Computed values

crystal & case & method & remark & result \\
\hline
slab model of the orthorhombic Pca21 HfO2 (001) surface (free-standing, 6 cation layers) & polar axis along c, 1×2 supercell (52 Å²) with 2 OH⁻ adsorbed on the positive surface and 2 H⁺ on the negative surface, 2 La substituting for Hf and 1 oxygen vacancy, dopants in the outermost cation layer of the negative polar surface & LDA on r²SCAN+rVV10 geometries & not checked against measurements; includes a lasting rearrangement of the host & La dissolution energy from hexagonal-phase La2O3, with monoclinic HfO2 as by-product -0.874 eV per La \\
freestanding (101)-oriented tetragonal Hf0.5Zr0.5O2 (P42/nmc) thin film with a thickness of 6 cation layers & indexed on a 3.6 × 3.6 × 5.2 Å cell, Hf and Zr in alternate planes, bare, doped with 2 La for Hf and 1 O vacancy per 45 Å² cell, dopants in the middle layers & PBEsol on r²SCAN+rVV10 geometries & not checked against measurements; includes the doped film's leaving its phase & La dissolution energy from hexagonal-phase La2O3, with monoclinic HfO2 as by-product -0.439 eV per La; absolute value of the change in the vacuum potential jump on dopant incorporation 0.42 eV \\